compound; space group; system; theory; remark; result
CoSi; P213; unsupported (100) film with a thickness of 1.75 nm, made, 32 atomic layers thick, Co/Si termination on both sides, each cut 0.87 Å above the adjacent Co/Si layer, ordered F adsorption on the top side at a coverage of 5.2 atoms/nm²; PBEsol + non-self-consistent spin-orbit coupling on rescaled r²SCAN geometries; functionals differ widely on its moments; density of states at the Fermi energy per conductor atom 0.480 states/(eV atom)
TiN; Fm-3m; random distribution of W on the Ti sublattice, 24% of Ti sites, equivalent to 12.0 per 100 total lattice sites; LDA on PBEsol geometries; -; Fermi-level DOS per atom 0.39 states/(eV atom)
Ni2Si; Pnma; free-standing 0.74 nm thick (100) film, 18 atomic layers, both faces Ni-terminated and cut 0.63 Å above the next Ni layer; RPBE on rescaled r²SCAN geometries; -; Fermi-level DOS per atom 0.648 states/(eV atom)
Ru; P63/mmc; random distribution of Ga on the Ru sublattice, N_defects/N_sites = 3.1/100; GGA-PBEsol; -; Fermi-level DOS per atom 0.81 states/(eV atom)
W; Im-3m; randomly placed Sn atoms on W sites, 3.0 per 100 lattice sites; LDA on PBEsol geometries; -; Fermi-level DOS per atom 0.44 states/(eV atom)
TiSi2; Fddd; random distribution of Rh on the Ti sublattice, 9% of Ti sites, equivalent to 2.9 per 100 total lattice sites; r²SCAN on PBEsol geometries; -; Fermi-level DOS per atom 0.32 states/(eV atom)
RuAl; Pm-3m; random distribution of Sn on the Al sublattice, 50% of Al sites, equivalent to 25.0 per 100 total lattice sites; LDA on PBEsol geometries; -; Fermi-level DOS per atom 0.50 states/(eV atom)
Cu; Fm-3m; random distribution of Zn on the Cu sublattice, N_defects/N_sites = 5.8/100; LDA on PBEsol geometries; -; Fermi-level DOS per atom 0.29 states/(eV atom)
Pd2Al3; P-3m1; unsupported (11-20) film with a thickness of 1.48 nm, made, 7-layer slab; PBEsol on rescaled r²SCAN geometries; -; Fermi-level DOS per atom 0.357 states/(eV atom)
Ru60Al15O25 (amorphous); -; generated by melt quenching; r²SCAN on PBEsol geometries; "its elements have begun to separate, so it may depend on the cell's size; a learned potential made the glass"; g(EF) 0.62 states/(eV atom)
Al3Hf; I4/mmm; unsupported Ø 0.62 nm nanowire with [100] axial orientation, made, tI8 D0₂₂ lattice, 7 atoms per period along the axis, as Al5Hf2; PBEsol on rescaled r²SCAN geometries; run without spin, though it may be magnetic; Fermi-level DOS per atom 0.761 states/(eV atom)
Al3Ir; P63/mmc; free-standing 0.56 nm diameter [10-10] nanowire, 12 atoms per repeat, as Al9Ir3; RPBE on rescaled r²SCAN geometries; partly reconstructed from the ideal cut; N(EF) (with broadening, EF within the gap) 0.237 states/(eV atom)
CuAl2; I4/mcm; random distribution of Ta on the Al sublattice, 9% of Al sites, equivalent to 6.2 per 100 total lattice sites; GGA-PBEsol; -; Fermi-level DOS per atom 0.38 states/(eV atom)
Ru60Ta15C25 (amorphous); -; generated by melt quenching; r²SCAN on PBEsol geometries; "some light atoms bonded to each other; a learned potential made the glass"; g(EF) 0.67 states/(eV atom)
Ta; Im-3m; random distribution of Sn on the Ta sublattice, N_defects/N_sites = 3.0/100; r²SCAN on PBEsol geometries; -; Fermi-level DOS per atom 1.1 states/(eV atom)
Al3Sc; Pm-3m; randomly placed Sb atoms on Al sites, 2.9 per 100 lattice sites, or 4% of the Al sites; r²SCAN on PBEsol geometries; -; Fermi-level DOS per atom 0.34 states/(eV atom)